DFT results

- Ca2CdAs2(011) surface in Cmc2_1: r2SCAN (remark: may be polar) surface energy 0.80 J/m2
- Rb2HgSnTe4(301) surface in I-42m: r2SCAN surface energy 0.25 J/m2